{"formula": "Ti5VS10", "sg": "P-1", "xc": "r2SCAN", "states at the Fermi level [per eV per atom]": 0.34}
{"formula": "Zr4InC2P", "sg": "P-6m2", "xc": "r2SCAN", "states at the Fermi level [per eV per atom]": 0.38}
{"formula": "Cs2Ni3Se4", "sg": "Fmmm", "xc": "r²SCAN+rVV10", "elastic constant (C44) [GPa]": 8.4, "elastic constant (C55) [GPa]": 10.2, "elastic constant (C66) [GPa]": 19.1}
{"formula": "CuV(PO₄)₂", "sg": "P2₁/m", "xc": "HSE06", "theoretical band gap [eV]": 2.74}
{"formula": "C₂H₄K₂N₈O₂", "sg": "P2₁/c", "xc": "r²SCAN+rVV10", "formation energy [eV/atom]": -0.47}
{"formula": "CaMgGa₄", "sg": "Immm", "xc": "r2SCAN", "mean Bader basin volume (Ca) [Å³]": 14.2, "mean Bader basin volume (Mg) [Å³]": 6.9, "mean Bader basin volume (Ga) [Å³]": 24.5}
{"formula": "C₁₀H₄S₄", "sg": "C222₁", "xc": "r²SCAN+rVV10 shifted to the HSE06 gap", "refractive index at long wavelengths": 2.04, "electronic permittivity": 4.17, "refractive index at 589 nm": 2.13, "birefringence at long wavelengths": 0.220, "birefringence at 589 nm": 0.246, "Abbe number": 16}
{"formula": "Mo3FeB3", "sg": "Cmcm", "xc": "r2SCAN", "net magnetic moment [μB/atom]": 0.24}
{"formula": "BaLaNi₁₀", "sg": "Pmmm", "xc": "r2SCAN", "volume [Å³/atom]": 14.4}
{"formula": "C₁₁H₁₀O₃N₂S", "sg": "Cm", "xc": "r²SCAN + SOC", "r2SCAN gap with the coupling [eV]": 4.20}
{"formula": "CaZnTeO5", "sg": "C2/c", "xc": "r2SCAN", "electron mass (at 4° from the normal to the bc plane) [m_e]": 0.38, "electron mass (along b) [m_e]": 0.39, "electron mass (at 4° from c) [m_e]": 0.41}
{"formula": "CsKAuH₃", "sg": "P6₃/mmc", "xc": "r2SCAN", "formation energy [eV/atom]": -0.27}